1. SrAgPd$_{2}$Ga in No. 119: DFT (PBEsol) formation energy from the elements -0.42 eV per atom
2. TiNbAl$_{2}$ in No. 123: r2SCAN meta-GGA cell parameter a 3.980 angstrom, cell length c 4.106 angstrom, ρ 4.971 g/cm3, mean NN distance 2.814 angstrom
3. ordered Sr$_{0.5}$Ca$_{0.5}$Sb$_{2}$ in No. 2: AM05 (remark: doubtful: it includes the strain energy of another functional's geometry) SrSb$_{2}$–CaSb$_{2}$ mixing energy (P21/m endmembers as reference) 10.30 meV atom⁻¹
4. Sn$_{2}$Pb$_{3}$SeTe$_{4}$ in No. 160: B3LYP theoretical minimum direct energy gap 1.215 eV
5. ScZn3 in P63/mmc: TPSS atomic volume 15.8 Å³ per atom
6. YGaAl$_{2}$N$_{4}$ in No. 25: r2SCAN meta-GGA longest Al–neighbour distance in the first coordination sphere 1.942 angstrom
7. Heusler TiRu$_{2}$Sn: r2SCAN meta-GGA formation energy from the elements -0.65 eV per atom
8. Pt2InGa in P4/mmm: HSE12s (remark: doubtful) avg. Fermi velocity v$_{F}$ 9.083 10⁵ m/s
9. AgInAt$_{4}$ in No. 82: DFT (PBEsol) (remark: without LO-TO splitting) highest-frequency Γ mode without LO–TO splitting 151 1/cm
10. CsPbSb in No. 160: DFT (PBEsol) bulk modulus B$_{0}$ 20 GPa
11. Rh2CdGa3 in Fmmm: DFT (PBEsol) formation energy from the elements -0.41 eV per atom
12. Ir$_{5}$Tl in No. 65, using the Pt$_{5}$Tl cell parameters: HSE06 hybrid DFT density of electronic states g(E) within roughly 0.2 eV on either side of the Fermi level 0.759 states/eV per atom
13. CaHgO2 in R-3m, +3% uniaxial strain along [11-20]: DD-r2SCANH theoretical bandgap energy 4.78 eV
14. Co4P4SeS3 in R3: DFT (PBEsol) theoretical minimum direct energy gap 1.361 eV
15. HfS2 in Pnma: HISS atomic volume 17.7 Å³ per atom
16. Sn$_{3}$PbSi$_{2}$ in No. 44, biaxial ε$_{∥}$ = +3.6%, (100) plane: DFT (PBEsol) lowest ω$_{opt}$(Γ) (< 0 if imaginary) 32.21 1/cm